With DFT (r2SCAN), we obtain for an H atom (of a hydroxyl; nearest O at 0.988 and 1.82 Å; its O has Ga at 1.98 Å (which has 5 O), In at 2.14 Å (6 O)) at interstitial H (charge -1; as a hydroxyl; nearest metals Ga at 2.5 Å, In at 2.6 Å, Zn at 2.8 Å, Zn at 2.9 Å and In at 3.1 Å) in amorphous InGaZnO4 (remark: such values missed their lab check, which had only other elements; a learned potential made the glass; it may ionize in a larger cell; metals trap two of the electrons, and in HSE06 such forms are almost never as stable as charge +1) a nuclear quadrupole coupling constant C_Q of ²H of 0.223 MHz and an asymmetry η$_Q$ of the quadrupole coupling tensor of 0.08. Calculations on an H atom (neighbours Zn at 1.60 Å (which has 3 O), Zn at 1.92 Å (3 O); nearest O at 2.51 and 2.68 Å) at an O vacancy holding one H (charge -1; as H on metal; the missing O was bonded to 1 Ga and 3 Zn; nearest metals Ga at 1.5 Å, Zn at 1.7 Å, Zn at 1.8 Å, Zn at 2.0 Å and Ga at 3.3 Å) in amorphous GaZnO_x (Ga/Zn = 1/1) with HSE06 on r²SCAN geometries (remark: such values missed their lab check, which had only other elements; a learned potential made the glass; metals trap two of the electrons, and in HSE06 such forms are almost never as stable as charge +1) yield a nuclear quadrupole coupling constant C_Q of ²H of 0.050 MHz and an asymmetry η$_Q$ of the quadrupole coupling tensor of 0.53. Calculations on an H atom (neighbours In at 1.78 Å (which has 5 O), In at 1.98 Å (5 O); nearest O at 2.61 and 2.65 Å) at interstitial H (charge -1; as H on metal; nearest metals In at 1.8 Å, In at 2.0 Å, Ga at 3.2 Å, In at 3.3 Å and Zn at 3.5 Å) in amorphous 10:1:1 indium-gallium-zinc oxide with DFT (r2SCAN) (remark: such values missed their lab check, which had only other elements; a learned potential made the glass; usually not the lowest form at this charge) yield a nuclear quadrupole coupling constant C_Q of ²H of 0.070 MHz and an asymmetry η$_Q$ of the quadrupole coupling tensor of 0.19. Calculations on an H atom (of a hydroxyl; nearest O at 0.983 and 1.85 Å; its O has Zn at 1.93 Å (which has 4 O), Zn at 2.06 Å (3 O), In at 2.34 Å (6 O)) at interstitial H (charge -1; as a hydroxyl; nearest metals Zn at 2.2 Å, Zn at 2.4 Å, Zn at 2.4 Å, In at 2.6 Å and Zn at 2.7 Å) in amorphous InZnO_x (In/Zn = 1/3) with DFT (r2SCAN) (remark: such values missed their lab check, which had only other elements; a learned potential made the glass; it may ionize in a larger cell; metals trap two of the electrons, and in HSE06 such forms are almost never as stable as charge +1; includes a lasting rearrangement of the glass) yield a nuclear quadrupole coupling constant C_Q of ²H of 0.235 MHz and an asymmetry η$_Q$ of the quadrupole coupling tensor of 0.08.